Within HSE06, ZrVS4(010) [Pc] (slab thickness = 6.0 Å) is found to have an electron affinity χ of 5.15 eV.
A 2D slab of ordered InSe0.75S0.25 [P2/m] (2-layer-thick film) was studied in LDA, where its electron affinity χ equals 4.90 eV.
Y2ScAlO6(010) [P21/c] (slab thickness = 11.1 Å) was studied in LDA, where its electron affinity χ equals 2.87 eV.
Within PBEsol, CuGePS(11-20) [R3m] (slab thickness = 3.7 Å) is found to have an electron affinity χ of 4.24 eV.
Within HSE03, MgCuInTe3(010) [Cm] (slab thickness = 6.6 Å) is found to have an electron affinity χ of 3.94 eV.
MgSeO3(100) [Pnma] (slab thickness = 5.9 Å) was studied in HSE06, where its electron affinity χ equals 2.56 eV.
In2S3(010) [P21/m] (slab thickness = 13.6 Å) was studied in PBEsol, where its electron affinity χ equals 4.60 eV.
Within PBEsol, the (11-20) surface of ZnMoF6 [R-3] (5.2 Å film) is found to have an electron affinity χ of 4.73 eV.